Computed values

Compound; Symmetry; Method; Volume of the structure optimised with an ML potential alone [A^3/atom]; ΔEf (MLIP-only relaxation) [eV atom⁻¹]; Energy above hull (E_hull) from relaxation with only a machine learning interatomic potential [meV atom⁻¹]
LiMn2Ge2; P2_1/m; a learned potential, which relaxed it where DFT didn't; 15.02; -0.116; 108